Computed values

1. LiNbO3-type SnMnO₃: GGA-PBEsol (remark: doubtful) DOS near E_F (about ±0.4 eV) 0.095 states/eV per atom
2. Cd₂STe in P3m1, neutral S monovacancy (V_S), (0001) biaxial strain ε = -0.75% (indexed on the ordered crystal's axes), 36 atoms per cell: GGA-PBEsol mean outward displacement of first-shell atoms from the defect site -0.270 Å, maximum host-atom displacement 1.039 Å